First-principles data

[DFT (HSE06)] RbCrF6 (rubidium chromium fluoride) (R-3), start: HSE06: HSE06 band gap before the G0W0 quasiparticle correction = 2.96 eV